Computed values

crystal  space group  system  method  result
monoclinic AuGa2  C2/c  in the AuSn2 lattice  r2SCAN  DOS near E_F (about ±0.2 eV) 0.405 states/eV per atom
rhombohedral TiInSeS  R3m  in the ZrInSeS lattice  r2SCAN  DOS near E_F (about ±0.2 eV) 0.807 states/eV per atom; ⟨v_F⟩ 2.824 10⁵ m/s
ErRh2PtB  P4/mmm  -  PBEsol+SOC  DOS near E_F (about ±0.2 eV) 1.414 states/eV per atom; largest single-site spin moment (m_max) 2.550 μ_B; largest single-atom μ_orb (magnitude) 3.374 μ_B
rhombohedral Ta2Nb5  R-3m  -  r²SCAN+SOC  DOS near E_F (about ±0.2 eV) 1.355 states/eV per atom